At the r2SCAN meta-GGA level, a Ga atom (bonded to 5 O; 3.80 Å from the defect) at an O vacancy (charge +2; the missing O was bonded to 3 Ga; nearest metals Ga at 1.9 Å, Ga at 2.2 Å, Ga at 2.6 Å, In at 2.8 Å and Ga at 3.1 Å) in amorphous indium-gallium oxide (1:2 In:Ga) (remark: such values missed their lab check; a learned potential made the glass; includes a lasting rearrangement of the glass) shows a C_Q (e²qQ/h) of ⁷¹Ga of -9.0 MHz and a quadrupolar asymmetry of 0.22.

At the r2SCAN on r2SCAN+rVV10 geometries level, a C atom (bonded to 3 H and N; C-N 1.48 Å; one of 2 alike) of intact adsorbed Ta(NMe2)5 on bare Pnma-NiSi(010) (shortest cell edge along b) (at a coverage of 0.44/nm²) (remark: the thin slab distorts; the surface is metastable, as it has a lower form; at best metastable, as a reacted form is lower) shows an initial-state Bader charge of C (no core hole) of 0.25 e, a Bader charge on core-ionised C, counting the hole's positive charge of -0.79 e and a Bader electron gain ΔN of the adsorbate in response to core ionization (overestimates the transferred charge) of 0.45.

At the DD-r2SCAN level, phosphorus replacing silicon complexed with a vacancy on the silicon sublattice in quartz (silica) (No. 154) (M$_{tot}$ = 1 μ_B at q = -2, M$_{tot}$ = 0 μ_B at q = -3, metastable state at q = -2) (remark: one charge is never the lowest (negative U); an unsure charge correction; such barriers missed their lab check, and real ones can be far lower) shows a classical e⁻ capture barrier (CCD curve crossing, q$_{initial}$ = -2) of 1.06 eV and a Marcus-theory energy barrier to electron capture, initial charge -2 of 0.93 eV.

According to HSE06 hybrid DFT, carbon replacing aluminum complexed with fluorine replacing oxygen in corundum (alumina) (q = +1, S = 1/2, approximately C1 symmetry) has a sum of Al atomic spin populations of 0.05 electrons, a sum of C atomic spin populations of 0.68 electrons, a sum of F atomic spin populations of 0.00 electrons and a sum of O atomic spin populations of 0.27 electrons.

At the r2SCAN on r2SCAN+rVV10 geometries level, a C atom (bonded to 3 H and N; one of 6 alike) of intact adsorbed HfCp(NMe2)3 on amorphous HfO$_{2}$ surface at a coverage of 6.7 F atoms per nm² (at a coverage of 0.84/nm²) (remark: one small patch, and a learned potential made the glass; the surface is metastable, as it has a lower form) shows an initial-state Bader charge of C (no core hole) of 0.40 e, a Bader charge on core-ionised C, counting the hole's positive charge of -0.76 e, a Bader electron gain ΔN of the adsorbate in response to core ionization (overestimates the transferred charge) of 0.11 and a CLS_max − CLS_min for C 1s over like atoms (initial state) of 0.65 eV.

According to RPBE//rev-vdW-DF2, the reaction RuF5(g) + 4/3 Al(CH3)3(g) → RuAl(s) + 1/3 AlF3(g) + 4 CH3F(g) (remark: this method missed its lab check, putting depositions too far uphill) has a ΔE$_{rxn}$ (electronic) of -4.57 eV, a reaction free energy at 200 °C with each gas at 1 bar of -5.21 eV, a reaction free energy at 300 °C with each gas at 1 bar of -5.37 eV and a reaction free energy at 400 °C with each gas at 1 bar of -5.52 eV.

According to HSE06 hybrid DFT, Li on Zn's site next to S on O's site in wurtzite ZnO (P63mc) (charge 0, spin 1/2, about Cs symmetry, nucleus: Zn with 3 O at 1.94 to 1.95 Å and 1 S at 2.28 Å, 2.28 Å from the atom with the most spin, mean of 2 alike) (remark: this charge is never the stable one) has an eQV_zz/h (⁶⁷Zn) of 17.6 MHz, a η$_{EFG}$ of 0.46, a ∫(ρ↑ − ρ↓) dV over the atom's Voronoi cell of 0.013 electrons, a local s-channel spin population (PAW-sphere projection) of -0.003 electrons, an atomic p spin population ρ$_{p}$ (PAW sphere) of -0.001 electrons and a d-orbital spin population in the atom's PAW sphere of 0.013 electrons.

According to HSE06 hybrid DFT, substitutional aluminum complexed with substitutional aluminum in silicon-I (total spin moment of 1 μB in the -1 charge state and 0 μB in the -2 charge state) (remark: the pair isn't bound at some charges; from an extrapolated curve; such barriers missed their lab check, and real ones can be far lower) has a classical barrier to hole trapping by the defect in charge state -2, from configuration-coordinate curves of 1.79 eV.

According to HSE06 at r2SCAN's lattice, phosphorus replacing silicon complexed with vanadium replacing silicon in 4H-silicon carbide (4H polytype, charge +1, C1 symmetry, local vibrational mode: the only one, mostly of atoms other than the defect's P, in a phonon gap) (remark: its lab check passed, but had no case like this) has a harmonic vibrational frequency of 688 cm-1.

At the LAK with a full core hole on r2SCAN geometries level, an O atom (neighbours Ga at 1.85 Å (which has 3 O), Zn at 1.95 Å (4 O), In at 2.06 Å (6 O); 3.23 Å from the defect) at an O vacancy (charge 0; the missing O was bonded to 3 Ga; nearest metals Ga at 1.4 Å, Ga at 1.6 Å, Ga at 2.1 Å, Ga at 2.8 Å and Ga at 3.4 Å) in amorphous In-Ga-Zn oxide (In:Ga:Zn = 1:4:1) (1 eV broadening, energy scale calibrated to ZnO's measured peak) (remark: not checked against measurements; a learned potential made the glass) shows an O K-edge absorption cross section at the 1st of 3 peaks of 0.93 Mb, an oxygen K-edge photoabsorption cross section at peak 2 of 3 of 0.58 Mb and an oxygen K-edge X-ray absorption cross section at peak 3 of 3 of 0.54 Mb.

According to r2SCAN on HSE06 geometries, O on N's site next to Ti on Al's site in wurtzite AlN (P63mc) (charge 0, spin 1, about Cs symmetry, nucleus: Al with 4 N at 1.85 to 1.92 Å, 2.98 Å from the atom with the most spin, mean of 2 alike) (remark: the isotropic part lacks core polarization) has a ²⁷Al Fermi contact coupling A$_{iso}$ of 7.63 MHz and a ²⁷Al dipolar hyperfine coupling b (A$_{∥}$ = a$_{iso}$ + 2b) of 0.40 MHz.

At the r2SCAN meta-GGA level, an O atom (bonded to 4 Zn; 3.16 Å from the defect) at interstitial H (charge -1; as a hydroxyl; nearest metals In at 2.4 Å, Zn at 2.5 Å, Zn at 2.5 Å, In at 2.6 Å and Zn at 3.4 Å) in amorphous indium-zinc oxide (1:2 In:Zn) (remark: such values missed their lab check; a learned potential made the glass; it may ionize in a larger cell; metals trap two of the electrons, and in HSE06 such forms are almost never as stable as charge +1) shows a nuclear quadrupole coupling constant C_Q of ¹⁷O of -1.66 MHz and a quadrupolar asymmetry of 0.51.

According to r2SCAN+rVV10, the band of the umbrella of CH3 bonded to C (mixed with the antisymmetric deformation of CH3 bonded to C; 5 modes per cell) at the reacting site after the step Cu(acac)2 → Cu(acac)* + acac* on bare Ru(0001) (1.0 nm² cell) (remark: such values missed their lab check in r2SCAN+rVV10; the product may have lower forms) has a lowest harmonic frequency in the band of 1353 cm-1 and a harmonic wavenumber of the highest mode in the band of 1391 cm-1.

At the r2SCAN meta-GGA level, interstitial He in VSi2 (P6222) (another low site, He next to 2 V and 2 Si, 1.50 Å from the nearest ideal Si site) shows a partial charge on helium from Bader analysis of -0.17 e and a helium atomic volume V from Bader partitioning of 3.6 Å³.

According to harmonic transition-state theory on r2SCAN+rVV10//rev-vdW-DF2, the reaction Cu(iPr-amd)* → Cu* + iPr-amd* on Al-terminated θ-CuAl2(001) precovered with 0.5 iPr-amd per nm² (1.83 nm² cell, iPr-amd: N,N'-diisopropylacetamidinate) (remark: the same calculation in rev-vdW-DF2 missed its lab check on clean surfaces' barriers; the surface itself rearranges; the barrier may be far too high, as the top wasn't joined to the reactant; no saddle, as the path falls straight to the products; may be too fast, as any rise to the separated fragments isn't counted) has a lg(k$_{fwd}$/s⁻¹) at 200 °C of 7.7, a lg(k$_{fwd}$/s⁻¹) at 300 °C of 8.5, a lg(k$_{fwd}$/s⁻¹) at 400 °C of 9.0 and a log10 of the reactive sticking coefficient at 300 °C, neglecting site blocking by the layer of 0.0.

According to r2SCAN meta-GGA, an O atom (bonded to 4 In; 3.59 Å from the defect) at an O vacancy (charge +2; the missing O was bonded to 3 In; nearest metals In at 2.1 Å, In at 2.1 Å, In at 2.7 Å, Zn at 3.0 Å and In at 3.8 Å) in amorphous indium-zinc oxide (5:1 In:Zn) (remark: such values missed their lab check; a learned potential made the glass) has a nuclear quadrupole coupling constant C_Q of ¹⁷O of -1.88 MHz and a quadrupolar asymmetry of 0.78.